| crystal | theory | remark | reaction energy at infinite separation of the adsorbed species [eV] |
|---|---|---|---|
| breakdown of SiH(CH3)2 already adsorbed on tungsten (110) into SiHCH3* and CH3* | RPBE//rev-vdW-DF2 | not checked against measurements | -0.68 |